First-principles data

Within r2SCAN meta-GGA, amorphous Si71La19Sr10 oxide (remark: a learned potential made the glass) is found to have a static dielectric constant of 7.62.

amorphous Sb38Ge24Se38 was studied in r²SCAN with HSE06's shift (remark: a learned potential made the glass; this method failed a lab check: Tauc gap, between like materials), where its calculated Tauc gap equals 0.602 eV.

Within r²SCAN with HSE06's shift, amorphous ITZO (Sn:In:Zn = 75:16:9) (remark: a learned potential made the glass) is found to have a calculated Tauc gap of 2.15 eV and a refractive index at 633 nm of 2.096.

Within r2SCAN meta-GGA, amorphous Zr$_{33.1}$Hf$_{3.3}$O$_{45.2}$N$_{18.4}$ (remark: a learned potential made the glass) is found to have a static dielectric constant of 26.2.